Simulation summary

## Mg2Pd4AuBi in R-3m, (11-20) surface, 9.1 Å film
AM05 results
near-Fermi-level density of states (DOS, window half-width ≈ 0.2 eV): 0.400 states/eV per atom

## ordered Y2AgIn0.5Ga0.5 in #166, (11-20)-oriented surface, 5.1 Å thick film
HSE06 results
near-Fermi-level density of states (DOS, window half-width ≈ 0.2 eV): 0.648 states/eV per atom

## MnFeAl2, film, in (110) orientation,, ~8 Å thick, outermost Fe replaced by Ru
r2SCAN results
remark: doubtful
near-Fermi-level density of states (DOS, window half-width ≈ 0.2 eV): 0.449 states/eV per atom
spin polarization around the Fermi energy: 0.19 %
largest atomic spin magnetic moment: 3.512 μB

## Pb3Sn3SeTe5 in #10, point defect Al_Pb (next to 6 Te), 1 out of 6
MACE-MPA-0 (machine-learned potential) results
substitution energy E_sub: 0.5 eV

## PdNi3 in R-3m, (10-10) surface, 4.4 Å film
SOGGA results
WF: 4.9 eV

## Ir2Si in #225, (111)-oriented surface, 12.9 Å thick film
HSE06 results
WF: 5.4 eV

## Fe5Co4Ge in #12, (100)-oriented surface, 17.2 Å thick film
PBEsol results
total magnetic moment per atom: 1.9 μB per atom

## Y3Ni2CuAl3, film, in (10-10) orientation,, roughly 12 angstroms thick, using the ordered phase's crystallographic axes, outermost yttrium atoms replaced by lanthanum
HSE12 results
calculated energy band gap: 0.0 eV

## GaAlSSe2 in #9, point defect Al_Ga^{0}, supercell of 30 atoms
r2SCAN results
calculated max. energy gap near EF: 2.781 eV
calculated HOMO-LUMO gap: 2.781 eV

## InSe2 in #12, atomically thin sheet, 2 layers thick
HSE03 results
electron affinity (EA): 5.0 eV

## Mg4PdZn2, film, in (0001) orientation,, roughly 7 angstroms thick, using the ordered phase's crystallographic axes, outermost magnesium atoms replaced by indium
BEEF-vdW results
remark: doubtful
near-Fermi-level density of states (DOS, window half-width ≈ 0.2 eV): 0.405 states/eV per atom

## Ga2Al4P3Sb3 in #6
HSE06 results
calculated max. energy gap near EF: 0.787 eV
calculated HOMO-LUMO gap: 0.787 eV

## CaNiRuGe2 in #119, (100)-oriented surface, 4.0 Å thick film
r2SCAN results
specific surface energy: 1.5 J/m²

## Li8IrO6 in #148
PBEsol results
cell length a: 5.381 Å
lattice parameter c: 14.92 Å
experiment: a = 5.415, c = 15.058 Å (Li8SnO6 type)

## MoSi2-type Au2Al in #139, point defect Fe_Al, 1 out of 9
HSE06 results
near-Fermi-level density of states (DOS, window half-width ≈ 0.4 eV): 0.213 states/eV per atom
spin polarization around the Fermi energy: -1.95 %
cell spin magnetic moment: 3.819 μB
largest atomic spin magnetic moment: 3.564 μB

## ordered Hf0.75Zr0.25Fe in #123, (110)-oriented surface, 4.4 Å thick film
PBEsol results
remark: doubtful
near-Fermi-level density of states (DOS, window half-width ≈ 0.2 eV): 1.440 states/eV per atom

## ordered Ga0.8Al0.2P0.6As0.4 in #160, (11-20)-oriented surface, 3.9 Å thick film
LDA results
ionisation energy: 5.7 eV

## Sc3GeS2 in P-3m1, (11-20) surface, 3.7 Å film
r2SCAN results
near-Fermi-level density of states (DOS, window half-width ≈ 0.2 eV): 0.516 states/eV per atom

## NbRh in #10, (001)-oriented surface, 11.3 Å thick film
HSE06 results
remark: doubtful: it includes the strain energy of another functional's geometry
specific surface energy: 2.2 J/m²

## MgPbS2 in #166
PET-OMat-S (machine-learned potential) results
elastic modulus C44: 40.54 GPa
Poisson's ratio νH in the Hill approximation: 0.273
polycrystalline longitudinal elastic wave velocity vl: 4.394 km s⁻¹
transverse wave speed cT in a polycrystalline solid: 2.458 km s⁻¹
Debye temperature ΘD from the average sound velocity: 289.3 K

## GaS in #166, point defect Zn_S, 1 out of 14
vdW-DF2 results
substitution energy E_sub: 3.0 eV

## Rh6In3B2Sn2 in P-62m, neutral In vacancy, 26-atom cell, from the pure elements
PBEsol results
defect formation energy: 2.9 eV

## LaYMg2Cd4 in P4/mmm
HSE06 results
elastic modulus C33: 76.82 GPa
elastic modulus C44: 38.88 GPa
highest Γ-point phonon frequency of the simulation cell: 192.6 cm-1
enthalpy of mixing ΔH_mix from the P4/mmm end members LaYCd6 and LaYMg6: -86.94 meV atom⁻¹
Poisson's ratio νH in the Hill approximation: 0.271
polycrystalline longitudinal elastic wave velocity vl: 3.847 km s⁻¹

## ordered NbAs0.25P0.75 in #7, point defect V_As^{0}, 32-site supercell, all Δμ = 0 relative to the elemental phases
optPBE-vdW results
remark: doubtful: it includes the strain energy of another functional's geometry
defect formation energy: 3.4 eV